Relaxed structures from a DFT study of MgZnO2 (Pmc21) with Ge on 3.12% of the Zn sites (6.6×10²⁰ cm⁻³); ordered alloy, periodic array of neutral dopants, at the undoped r2SCAN lattice

They can include metastable forms, forms that only their symmetry keeps from distorting, and reference structures, such as a clean host or a free molecule. Many lattices were held, and may come from another functional.

A doped cell (1 Ge, 32 Mg, 64 O and 31 Zn atoms), relaxed in r2SCAN on the undoped crystal's lattice:
128
Lattice="6.5291 0 10.3053 6.5291 0 -10.3053 6.5291 11.228 0" pbc="T T T"
Mg 9.834 4.656 -7.758
Zn 11.407 7.395 -7.755
Ge 8.054 1.793 -7.714
Mg 12.958 10.191 -7.695
O 8.222 3.664 -7.212
O 9.765 6.484 -7.121
O 11.35 9.211 -7.146
O 5.852 0.547 -6.822
Zn 11.444 3.748 -5.152
Mg 9.796 6.564 -5.154
Mg 13.061 6.574 -5.154
Zn 11.438 9.357 -5.175
Mg 9.783 0.969 -5.141
Zn 8.164 3.715 -5.139
Zn 14.673 9.361 -5.131
Mg 6.422 0.886 -5.044
O 8.115 1.829 -4.586
O 6.547 4.691 -4.587
O 9.787 4.676 -4.565
O 8.168 7.479 -4.57
O 11.424 7.458 -4.556
O 9.802 10.314 -4.553
O 4.843 1.908 -4.476
O 13.059 10.238 -4.447
Zn 8.155 1.857 -2.577
Zn 11.436 1.871 -2.567
Mg 6.539 4.662 -2.605
Mg 9.802 4.657 -2.584
Mg 13.066 4.665 -2.582
Zn 8.176 7.494 -2.581
Zn 11.43 7.485 -2.578
Zn 14.694 7.488 -2.578
Mg 9.799 10.272 -2.585
Mg 16.327 10.274 -2.581
Zn 4.878 1.885 -2.525
Mg 13.057 10.239 -2.504
O 6.523 0.909 -1.975
O 9.797 0.92 -1.975
O 8.166 3.748 -2.015
O 4.908 3.78 -1.989
O 11.436 3.757 -1.992
O 6.542 6.532 -1.995
O 9.796 6.525 -1.974
O 13.065 6.533 -1.966
O 8.167 9.372 -1.978
O 11.407 9.354 -1.951
O 14.714 9.359 -1.96
O 3.253 0.907 -1.949
Mg 3.308 0.95 -0.002
Mg 6.541 0.955 -0.01
Mg 9.798 0.961 0.01
Mg 13.071 0.97 0.025
Zn 11.431 3.749 0.002
Zn 4.925 3.772 -0.014
Zn 8.173 3.757 -0.021
Zn 14.717 3.805 -0.032
Mg 6.547 6.58 -0.022
Mg 9.799 6.577 -0.001
Mg 13.062 6.578 0.005
Mg 16.331 6.585 -0.024
Zn 8.16 9.375 0.014
Zn 11.415 9.355 0.03
Zn 14.711 9.362 0.029
Zn 17.958 9.365 0.01
O 1.708 1.918 0.634
O 4.919 1.883 0.569
O 8.155 1.879 0.558
O 11.434 1.874 0.596
O 3.29 4.717 0.588
O 6.55 4.713 0.596
O 9.801 4.704 0.598
O 13.076 4.698 0.602
O 4.909 7.468 0.559
O 8.169 7.489 0.588
O 11.431 7.473 0.602
O 14.7 7.472 0.589
O 6.533 10.326 0.629
O 9.792 10.328 0.635
O 13.06 10.314 0.599
O 16.337 10.32 0.621
Zn 4.936 1.915 2.548
Zn 11.329 1.835 2.6
Zn 8.09 1.896 2.55
Mg 13.062 4.643 2.571
Mg 6.554 4.677 2.566
Mg 9.8 4.662 2.573
Zn 8.165 7.497 2.58
Zn 11.434 7.487 2.59
Zn 14.7 7.485 2.579
Mg 9.773 10.28 2.599
Mg 13.057 10.275 2.574
Mg 16.336 10.281 2.608
O 3.248 1.015 3.133
O 6.483 0.914 3.181
O 9.629 0.927 3.162
O 11.43 3.743 3.153
O 4.924 3.773 3.159
O 8.163 3.768 3.159
O 6.545 6.528 3.18
O 9.797 6.538 3.175
O 13.067 6.513 3.174
O 8.137 9.383 3.179
O 11.415 9.38 3.166
O 14.678 9.36 3.16
Mg 9.81 0.957 5.117
Zn 8.171 3.739 5.147
Zn 11.422 3.735 5.146
Mg 9.798 6.577 5.147
Mg 13.067 6.575 5.145
Zn 14.702 9.367 5.149
Mg 6.532 0.958 5.15
Zn 11.439 9.366 5.16
O 4.891 1.863 5.74
O 8.162 1.861 5.741
O 9.797 4.708 5.741
O 8.169 7.471 5.741
O 11.435 7.48 5.732
O 9.796 10.324 5.739
O 6.537 4.698 5.755
O 13.065 10.318 5.765
Zn 8.174 1.869 7.716
Mg 9.805 4.667 7.707
Zn 11.437 7.492 7.726
Mg 13.068 10.284 7.739
O 8.174 3.758 8.305
O 9.802 6.536 8.315
O 11.434 9.375 8.318
O 6.544 0.93 8.36

A doped cell (1 Ge, 32 Mg, 64 O and 31 Zn atoms), relaxed in r2SCAN on the undoped crystal's lattice:
128
Lattice="6.5291 0 10.3053 6.5291 0 -10.3053 6.5291 11.228 0" pbc="T T T"
Ge 8.161 1.783 -7.657
Mg 9.816 4.667 -7.743
Zn 11.417 7.46 -7.733
Mg 13.021 10.234 -7.713
O 8.161 3.735 -7.186
O 6.292 0.841 -7.066
O 9.787 6.518 -7.124
O 11.397 9.324 -7.137
Zn 11.436 3.74 -5.155
Mg 9.791 6.565 -5.154
Mg 13.058 6.574 -5.155
Mg 6.484 0.931 -5.11
Mg 9.838 0.931 -5.11
Zn 8.161 3.726 -5.142
Zn 11.417 9.351 -5.149
Zn 14.69 9.362 -5.138
O 8.161 1.833 -4.586
O 6.534 4.684 -4.565
O 9.788 4.684 -4.565
O 8.161 7.474 -4.568
O 11.421 7.466 -4.563
O 4.873 1.873 -4.534
O 9.791 10.312 -4.542
O 13.051 10.286 -4.523
Zn 4.887 1.878 -2.554
Zn 8.161 1.862 -2.584
Zn 11.436 1.878 -2.554
Mg 6.53 4.66 -2.588
Mg 9.793 4.66 -2.588
Mg 13.057 4.667 -2.585
Zn 8.161 7.493 -2.579
Zn 11.422 7.487 -2.576
Zn 14.69 7.488 -2.579
Mg 9.791 10.277 -2.571
Mg 13.055 10.261 -2.557
Mg 16.326 10.261 -2.557
O 3.258 0.919 -1.951
O 6.527 0.915 -1.981
O 9.795 0.915 -1.981
O 8.161 3.749 -2.007
O 4.897 3.767 -1.992
O 11.426 3.767 -1.992
O 6.534 6.53 -1.981
O 9.789 6.53 -1.981
O 13.058 6.537 -1.978
O 8.161 9.371 -1.981
O 11.417 9.366 -1.977
O 14.69 9.364 -1.972
Mg 3.283 0.958 0.011
Mg 6.536 0.957 -0.01
Mg 9.787 0.957 -0.01
Mg 13.04 0.958 0.011
Zn 4.907 3.762 -0.008
Zn 8.161 3.752 -0.015
Zn 11.415 3.762 -0.008
Zn 14.69 3.789 -0.015
Mg 6.534 6.578 -0.008
Mg 9.788 6.578 -0.008
Mg 13.057 6.58 -0.009
Mg 16.324 6.58 -0.009
Zn 8.161 9.372 0.009
Zn 11.424 9.36 0.012
Zn 14.69 9.359 0.018
Zn 17.957 9.36 0.012
O 1.632 1.895 0.626
O 4.911 1.878 0.574
O 8.161 1.872 0.57
O 11.411 1.878 0.574
O 3.27 4.708 0.596
O 6.537 4.709 0.598
O 9.786 4.709 0.598
O 13.053 4.708 0.596
O 4.899 7.474 0.582
O 8.161 7.487 0.587
O 11.423 7.474 0.582
O 14.69 7.474 0.588
O 6.528 10.319 0.619
O 9.794 10.319 0.619
O 13.056 10.317 0.606
O 16.325 10.317 0.606
Zn 4.989 1.887 2.565
Zn 8.161 1.886 2.562
Zn 11.334 1.887 2.565
Mg 6.541 4.674 2.571
Mg 9.782 4.674 2.571
Mg 13.035 4.667 2.563
Zn 8.161 7.496 2.579
Zn 11.435 7.46 2.572
Zn 14.69 7.479 2.579
Mg 9.831 10.234 2.592
Mg 13.063 10.272 2.583
Mg 16.318 10.272 2.583
O 3.502 0.841 3.24
O 6.581 0.911 3.188
O 9.742 0.911 3.188
O 4.912 3.766 3.157
O 8.161 3.763 3.162
O 11.41 3.766 3.157
O 6.534 6.539 3.178
O 9.789 6.539 3.178
O 13.065 6.518 3.181
O 11.455 9.324 3.169
O 8.161 9.381 3.173
O 14.69 9.355 3.163
Zn 11.416 3.74 5.15
Mg 6.538 0.956 5.155
Mg 9.785 0.956 5.155
Zn 8.161 3.744 5.152
Mg 9.794 6.574 5.15
Mg 13.061 6.565 5.151
Zn 11.435 9.351 5.156
Zn 14.69 9.359 5.152
O 8.161 7.474 5.739
O 11.431 7.466 5.743
O 4.921 1.873 5.772
O 8.161 1.868 5.757
O 6.531 4.702 5.751
O 9.792 4.702 5.751
O 9.801 10.286 5.782
O 13.061 10.312 5.763
Zn 8.161 1.876 7.738
Mg 9.795 4.667 7.72
Zn 11.43 7.487 7.729
Mg 13.06 10.277 7.734
O 8.161 3.764 8.314
O 9.794 6.537 8.327
O 11.435 9.366 8.329
O 6.536 0.919 8.354

A doped cell (1 Ge, 32 Mg, 64 O and 31 Zn atoms), relaxed in r2SCAN on the undoped crystal's lattice:
128
Lattice="6.5291 0 10.3053 6.5291 0 -10.3053 6.5291 11.228 0" pbc="T T T"
Ge 8.161 1.858 -7.849
Mg 9.777 4.648 -7.73
Zn 11.413 7.485 -7.726
Mg 13.071 10.288 -7.733
O 11.446 9.378 -7.151
O 8.161 3.643 -7.054
O 9.782 6.513 -7.118
O 6.626 0.959 -7.035
Zn 11.41 3.753 -5.164
Mg 13.059 6.585 -5.171
Zn 11.445 9.352 -5.161
Mg 6.546 0.951 -5.059
Mg 9.777 0.951 -5.059
Mg 9.792 6.567 -5.145
Zn 14.69 9.36 -5.132
Zn 8.161 3.737 -5.04
O 4.92 1.882 -4.585
O 8.161 7.464 -4.554
O 11.425 7.474 -4.572
O 9.797 10.275 -4.6
O 8.161 1.863 -4.484
O 6.531 4.704 -4.52
O 9.792 4.704 -4.52
O 13.06 10.302 -4.514
Zn 4.934 1.889 -2.596
Zn 11.389 1.889 -2.596
Mg 13.03 4.688 -2.633
Zn 8.161 7.468 -2.561
Zn 11.422 7.477 -2.577
Zn 14.69 7.48 -2.569
Mg 9.807 10.214 -2.635
Zn 8.161 1.874 -2.497
Mg 6.528 4.665 -2.543
Mg 9.795 4.665 -2.543
Mg 13.054 10.264 -2.537
Mg 16.326 10.264 -2.537
O 3.377 0.84 -2.132
O 4.894 3.76 -1.976
O 8.161 3.766 -1.955
O 11.428 3.76 -1.976
O 6.528 6.533 -1.953
O 9.794 6.533 -1.953
O 13.048 6.541 -1.979
O 11.427 9.342 -1.974
O 8.161 9.359 -2.002
O 14.69 9.36 -1.964
O 6.538 0.913 -1.94
O 9.785 0.913 -1.94
O 1.632 1.872 -0.278
Mg 3.295 0.934 -0.161
Mg 13.028 0.934 -0.161
Zn 14.69 3.78 -0.144
Mg 6.524 0.959 0.032
Mg 9.799 0.959 0.032
Zn 4.874 3.739 0.017
Zn 8.161 3.749 0.041
Zn 11.449 3.739 0.017
Mg 6.527 6.571 0.02
Mg 9.796 6.571 0.02
Mg 13.06 6.565 -0.009
Mg 16.321 6.565 -0.009
Zn 8.161 9.381 -0.015
Zn 11.42 9.36 0.015
Zn 14.69 9.364 0.028
Zn 17.961 9.36 0.015
O 4.867 1.846 0.607
O 11.456 1.846 0.607
O 8.161 1.86 0.624
O 3.235 4.694 0.611
O 6.516 4.692 0.621
O 9.807 4.692 0.621
O 13.088 4.694 0.611
O 4.889 7.475 0.595
O 8.161 7.494 0.585
O 11.434 7.475 0.595
O 14.69 7.471 0.583
O 6.533 10.34 0.605
O 9.79 10.34 0.605
O 13.052 10.313 0.626
O 16.329 10.313 0.626
Zn 4.89 1.868 2.595
Zn 8.161 1.869 2.625
Zn 11.432 1.868 2.595
Mg 13.074 4.648 2.575
Mg 6.527 4.657 2.6
Mg 9.795 4.657 2.6
Zn 8.161 7.5 2.573
Zn 11.438 7.485 2.579
Zn 14.69 7.48 2.565
Mg 9.781 10.288 2.572
Mg 13.054 10.28 2.603
Mg 16.327 10.28 2.603
O 14.69 9.358 3.146
O 6.507 0.924 3.217
O 9.816 0.924 3.217
O 4.875 3.75 3.151
O 8.161 3.753 3.187
O 11.447 3.75 3.151
O 6.528 6.545 3.165
O 9.795 6.545 3.165
O 13.07 6.513 3.187
O 8.161 9.383 3.177
O 11.405 9.378 3.155
O 3.168 0.959 3.271
Zn 11.442 3.753 5.141
Mg 9.792 6.585 5.135
Zn 14.69 9.336 5.133
Zn 11.406 9.352 5.144
Mg 6.532 0.961 5.223
Mg 9.791 0.961 5.223
Zn 8.161 3.729 5.206
Mg 13.06 6.567 5.161
O 4.873 1.882 5.72
O 6.503 4.715 5.704
O 9.82 4.715 5.704
O 8.161 7.477 5.74
O 11.427 7.474 5.734
O 13.054 10.275 5.705
O 8.161 1.864 5.795
O 9.792 10.302 5.791
Mg 9.822 4.688 7.672
Zn 11.43 7.477 7.728
Mg 13.045 10.214 7.67
Zn 8.161 1.871 7.882
O 6.416 0.84 8.174
O 8.161 3.873 8.161
O 9.803 6.541 8.326
O 11.425 9.342 8.331
